| Formula | Space group | Case | Method | Isotropic part of the surface stress tensor (positive for tension) [N/m] |
|---|---|---|---|---|
| CrB-type YCo | Cmcm | (110) surface, ending in Y over Co | r2SCAN | 1.7 |
| Ga2 Mg1 Zn3 | Immm, orthorhombic | (011) facet, terminated by Zn over Mg | r2SCAN | 0.8 |
| EuIn2P2 | P63/mmc | (0001) surface, ending in In over P | r2SCAN+rVV10 | -0.1 |
| Ca1 Mo1 O3 | Pnma, orthorhombic | (100) facet, terminated by 2 O over Ca | r2SCAN | 0.5 |
| Ca4IrGa | C2/c | (11-1) surface, ending in Ca over Ca and Ir | r2SCAN | -0.4 |
| TlSe-type TlS | - | (301) facet, terminated by S over 2 Tl | r2SCAN+rVV10 | 0.1 |
| Na3GeTe3 | P21/c | (100) surface, ending in Na over Te | r2SCAN+rVV10 | 0.3 |
| B3 C2 Y2 | Cmmm, orthorhombic | (111) facet, terminated by B over YC | r2SCAN | 0.7 |
| InTeS | P21/c | (010) surface, ending in half a plane of S over InTe | r2SCAN+rVV10 | 0.0 |
| As1 F1 Sr1 Zn1 | P4/nmm, tetragonal | (100) facet, terminated by As1 F1 Sr1 Zn1 over As1 F1 Sr1 Zn1 | r2SCAN | 0.1 |
| Ca5 Pd2 | C2/c, monoclinic | (001) facet, terminated by CaPd over Ca | r2SCAN | 0.4 |
| Au2Be | I4/mmm | (103) surface, ending in Au over Be | r2SCAN | 3.4 |